Calculated properties

compound & symmetry & system & method & remark & defect formation energy [eV] \\
\hline
Ag2GeTe3 & Cm & neutral Ag interstitial, 30-atom cell, from the pure elements & r²SCAN & doubtful: it includes the strain energy of another functional's geometry & 0.44 \\
In3Ga4P7 & R3m & neutral Ga-on-P antisite (site 7 of 7), 42-atom cell, from the pure elements & HSE & doubtful: it includes the strain energy of another functional's geometry & 2.92 \\
In3AlN3As & P3m1, trigonal & neutral V(N) (site 3 of 3), 32-atom supercell, referenced to the pure elements & DFT-LDA & doubtful: it includes the strain energy of another functional's geometry & 2.53 \\
TaMn2Si (tantalum manganese silicide) & Fm-3m, cubic & neutral V(Si), 32-atom supercell, referenced to the pure elements & MACE-MPA-0 (machine-learned potential) & - & 4.98 \\
La-Sc-Pt-Ga compound La2ScPt4Ga3 & P-4m2, tetragonal & neutral Sc(Pt) (site 2 of 3), 30-atom supercell, referenced to the pure elements & r²SCAN & - & 0.77 \\
ordered Na0.5Li0.5NbSe2 & P-3m1, trigonal & neutral V(Nb), 32-atom supercell, referenced to the pure elements & HSE & doubtful: it includes the strain energy of another functional's geometry & 4.42 \\
Ti4TaV3Si8 (titanium tantalum vanadium silicide) & Pmm2, orthorhombic & neutral v(Ti) (site 3 of 4), 32-atom supercell, referenced to the pure elements & r²SCAN & - & 1.93 \\
ordered In0.375Ga0.125Al0.5N & Pm, monoclinic & neutral In(i), 32-atom supercell, referenced to the pure elements & HSE & doubtful: it includes the strain energy of another functional's geometry & 8.25 \\
HgZnSe2 & P1 & neutral Zn-on-Hg antisite (site 1 of 2), 32-atom cell, from the pure elements & r²SCAN & - & -1.13 \\
Ti8AlC4 (titanium aluminum carbide) & I4/m, tetragonal & neutral V(Ti) (site 1 of 2), 26-atom supercell, referenced to the pure elements & r²SCAN & - & 4.47 \\
Ti4SnC2Se & P-6m2, hexagonal & neutral Ti(Sn), 32-atom supercell, referenced to the pure elements & GGA-PBEsol & - & 1.60 \\
WPt5 & Cmmm & neutral Pt vacancy (site 2 of 3), 36-atom cell, Pt-rich & r²SCAN & - & 1.15 \\